Calculated properties

Crystal; System; Method; d_min(Ta–As), q = +4 [Å]; d_min(Ta–As), q = +3 [Å]
zinc-blende InAs; point defect Ta_i; DD-RSH-CAM; 2.52; 2.49